KAu(NO3)4 in P2_1/c / r2SCAN / field gradient Vzz (Au) 5.66 ×10²¹ V/m² / field gradient's asymmetry (Au) 0.22
YTa2Fe2 in I4/mmm / r2SCAN (remark: The state that began with all its spins parallel has lost its moments, and lies 21 meV per spin above this order in r2SCAN, which is far less than parallel spins do in the model. So its spins don't follow the model, and none of these values can be relied on) / mean spins by Hirshfeld partitioning (Fe) 1.23 μB
LiAlB14 in Imma, at 600 K / r2SCAN / lattice thermal conductivity (a) 4.2 W/(m K) / lattice thermal conductivity (b) 2.3 W/(m K) / lattice thermal conductivity (c) 3.6 W/(m K)
Hf3NiAu2Zn3 in P-62m, 197Au Mössbauer spectrum / r2SCAN / quadrupole splitting (Au) 2.61 mm/s / field gradient Vzz (Au) 24.6 ×10²¹ V/m² / field gradient's asymmetry (Au) 0.00